Simulation summary

formula & symmetry & case & theory & remark & result & expt. \\
\hline
tetragonal Ra₂SH₂ & I4/mmm, No. 139 & - & r2SCAN meta-GGA & - & unit cell dimension a 4.205 Å; c 14.26 Å; ρ 6.403 g/cm³; mean NN distance 2.871 Å & - \\
GeSn2Zn3O6 & P4mm & at 3 GPa & r²SCAN+rVV10 & - & unit cell dimension a 3.781 Å; c 11.41 Å; ρ 6.128 g/cm³; mean NN distance 2.031 Å; shortest Ge–X distance (X in the first shell) 2.096 Å; maximum first-shell bond length around germanium 2.096 Å & - \\
hexagonal Ni₂Nb & P6₃/mmc, No. 194 & -3% biaxial strain in the (0001) plane & r2SCAN meta-GGA & - & unit cell dimension a 4.618 Å; c 7.929 Å; ρ 9.538 g/cm³; mean NN distance 2.447 Å; shortest Ni–X distance (X in the first shell) 2.293 Å; maximum first-shell bond length around nickel 2.394 Å & - \\
orthorhombic NiPdCo & Imm2, No. 44 & - & GGA-PBEsol & - & unit cell dimension a 2.590 Å; lattice parameter b 3.539 Å; c 7.800 Å; ρ 10.41 g/cm³; mean NN distance 2.503 Å & - \\
tetragonal Ga₂Co₂Yb & I4/mmm, No. 139 & -1% biaxial strain in the (001) plane & r2SCAN meta-GGA & doubtful & unit cell dimension a 3.978 Å; c 9.946 Å; ε⊥ (normal to the (001) plane) 1.224 % & - \\
Mo3CAs & Cmcm & +1.5% biaxial strain in the (001) plane & r2SCAN meta-GGA & - & unit cell dimension a 3.179 Å; lattice parameter b 11.10 Å; c 7.868 Å; ρ 8.963 g/cm³; mean NN distance 2.197 Å; shortest Mo–X distance (X in the first shell) 2.044 Å & - \\
monoclinic PbS₃ & P2₁/m, No. 11 & at 3 GPa & r²SCAN+rVV10 & - & unit cell dimension a 5.419 Å; lattice parameter b 4.037 Å; c 8.688 Å; ρ 5.529 g/cm³; mean NN distance 2.286 Å; shortest S–X distance (X in the first shell) 1.891 Å & - \\
AgIn8Bi2 & C2/m & -3.6% biaxial strain in the (100) plane & GGA-PBEsol & - & unit cell dimension a 17.48 Å; lattice parameter b 4.897 Å; c 6.690 Å; ρ 8.455 g/cm³; mean NN distance 3.034 Å; shortest Bi–X distance (X in the first shell) 3.169 Å & - \\
triclinic C₆H₁₂AgN₂O₈ & P1̄, No. 2 & at 4 GPa & r²SCAN+D3(BJ) & - & unit cell dimension a 4.463 Å; lattice parameter b 6.079 Å; c 8.923 Å; ρ 2.542 g/cm³; mean NN distance 1.157 Å; shortest H–X distance (X in the first shell) 0.978 Å & - \\
tetragonal Co₂Ru₁₀Mo₃Ta & I4/mmm, No. 139 & at 2.5 GPa & r2SCAN meta-GGA & - & unit cell dimension a 5.381 Å; c 15.08 Å; ρ 12.15 g/cm³; mean NN distance 2.637 Å; shortest Ru–X distance (X in the first shell) 2.617 Å; maximum first-shell bond length around ruthenium 2.746 Å & - \\
monoclinic Re₂W₂S₇Te & Pm, No. 6 & - & r²SCAN+D3(BJ) & - & unit cell dimension a 5.511 Å; lattice parameter b 3.201 Å; c 12.68 Å; ρ 8.109 g/cm³; mean NN distance 2.415 Å; conventional-cell β 90.20 deg & - \\
monoclinic Pd₈Mg₆SbAs & P2/m, No. 10 & -0.5% biaxial strain in the (001) plane & r2SCAN meta-GGA & - & unit cell dimension a 7.729 Å; lattice parameter b 4.467 Å; c 7.807 Å; ρ 7.802 g/cm³; mean NN distance 2.709 Å; shortest As–X distance (X in the first shell) 2.702 Å & - \\
Y3CoZn2 & P4/mmm & at 1 GPa & GGA-PBEsol & - & unit cell dimension a 3.405 Å; c 10.45 Å; ρ 6.258 g/cm³; mean NN distance 2.941 Å; shortest Co–X distance (X in the first shell) 2.883 Å; maximum first-shell bond length around cobalt 2.883 Å & - \\
tetragonal Hf₃Ge₂ & P4/mbm, No. 127 & at 2.5 GPa & r2SCAN meta-GGA & - & unit cell dimension a 7.082 Å; c 3.674 Å; ρ 12.27 g/cm³; mean NN distance 2.685 Å; shortest Ge–X distance (X in the first shell) 2.612 Å; maximum first-shell bond length around germanium 2.826 Å & Hf3Ge2 (U3Si2 type, P4/mbm) at ambient pressure: a = 7.06, c = 3.72 Å \\
rhombohedral PbGaAlBr₆ & R3, No. 146 & +0.5% uniaxial strain along [11-20] & r²SCAN+D3(BJ) & - & unit cell dimension a 6.843 Å; c 22.25 Å; ρ 4.309 g/cm³; mean NN distance 2.448 Å; shortest Al–X distance (X in the first shell) 2.324 Å; maximum first-shell bond length around aluminum 2.435 Å & - \\
monoclinic La₆GeTe₃S₂ & C2/m, No. 12 & +1.2% uniaxial strain along [010] & r2SCAN meta-GGA & - & unit cell dimension a 7.550 Å; lattice parameter b 13.27 Å; c 7.834 Å; ρ 6.059 g/cm³; mean NN distance 3.067 Å; shortest La–X distance (X in the first shell) 2.993 Å & - \\